V lattice-matched in-plane to an Mo(110) substrate, 1 ML coverage / r2SCAN+rVV10 / work function: 4.49 eV / shortest distance from the first layer to substrate Mo: 2.53 Å / Bader charge per atom of the first layer: 0.25 e / magnitude of the top layer's Hirshfeld spin moment per atom: 0.77 μB / top layer's d-band centre relative to the Fermi level: 0.61 eV
reaction MoCpN(CO)* → MoCp(CO)* + N* on Mo(110) / r2SCAN+rVV10//rev-vdW-DF2 (remark: the same calculation in rev-vdW-DF2 missed its lab check) / activation barrier from the adsorbed reactant: 0.84 eV
splitting of surface-bound HCl into adsorbed chlorine and hydrogen atoms on Co(0001) / rev-vdW-DF2 (remark: not checked against measurements) / reaction energy (each species adsorbed separately): -1.83 eV
AlN(10-10), with one NH2 on each top Al and one H on each top N, after adsorbing 1.1 HCl per nm², cell area 0.93 nm² / HSE06//r2SCAN+rVV10 / shift of the vacuum level from the unmodified surface (against the potential deep in the slab): 0.45 eV